Computed values

According to r²SCAN+rVV10, a 2D form of MnCaCl6 (C2) (layer count 1) has a ⟨dNN⟩ of 2.336 angstrom, a thickness between the outermost atoms of 2.688 angstrom and a lattice constant a of 6.490 angstrom.